HSE06@PBE predicts that ordered Cd0.25Zn0.75S0.75Se0.25 (space group Pm) ((001) biaxial strain, ε = +0.5%) has a calculated minimum direct energy gap of 2.692 eV.